Computed values

r2SCAN run on BaCu2P2 (I4/mmm), +2.4% biaxial strain in the (100) plane finished: c-axis length = 12.31 angstrom, ρ = 5.438 g/cm3, mean nearest-neighbour distance = 2.548 angstrom, shortest Ba nearest-neighbour distance = 3.396 angstrom, longest center-to-vertex distance in the Ba coordination polyhedron = 3.713 angstrom, strain perpendicular to the (100) plane = -1.180 %